DFT results

Ta substituting for Ni at the coincidence interface of NiAl(110) with bcc Ta(110), most stable site, one solute atom per 0.70 nm², matched at 2:3 surface cells, rotated by 0°, Ta strained by 0.1% and 0.1%; r²SCAN (remark: an idealized interface, with no sites tried inside the Ta); shortest Ta-Al distance from the solute: 2.62 Å; shortest Ta-Ta distance from the solute: 2.67 Å; shortest Ta-Ni distance from the solute: 2.89 Å; Bader charge of the Ta solute: -0.85 e; Voronoi volume of the Ta solute: 15.1 Å³